First-principles data

Crystal, Space group, Case, Functional, Remark, Result
ReSi5N8, P1, distant dopant pair, WC, doubtful: it includes the strain energy of another functional's geometry, interaction energy of the pair (negative for attraction) 0.331 eV
Ti6Al7, R-3m, "Ge substituting for Al (6-fold site), 1 in 28", r2SCAN meta-GGA, -, lattice constant a 5.130 Å; lattice constant c 27.41 Å; mean distance from the doped site to its 6 nearest neighbours 2.632 Å; change in volume per atom -0.133 %
InNbZr2, P4/mmm, -, GGA-PBEsol, -, bulk modulus 115 GPa
Ni5Pt2Mn, Pmmm, "neutral manganese vacancy, supercell size: 32 atoms", GGA-PBEsol, -, density of states within about 0.4 eV of the Fermi level 1.427 states/eV per atom; spin polarisation near the Fermi level -24.62 %; net spin moment of the cell 23.46 μB; largest spin moment on one atom 3.159 μB
Ag5Rh4, I4/mmm, -, r2SCAN meta-GGA, -, volume 15.6 Å³ per atom
ordered Mg0.2Cd0.4Hg0.4S, Imm2, -, HSE06 hybrid DFT, -, theoretical widest gap near the Fermi level 1.530 eV; theoretical gap between filled and empty levels 1.530 eV
InSc2N, Cmcm, "(0 0 1) face, film thickness 9.0 Å", r2SCAN+D3(BJ)-ATM, -, work function 3.37 eV
CrScMgS4, Imma, "hafnium atom occupying a scandium lattice site, 1-in-4 replacement", HSE06 hybrid DFT, "doubtful: the moment doesn't fit the electron count, so bands are partly filled on this k-mesh", theoretical widest gap near the Fermi level 2.135 eV; theoretical gap between filled and empty levels 0.000 eV; net spin moment of the cell 12.5 μB; largest spin moment on one atom 3.133 μB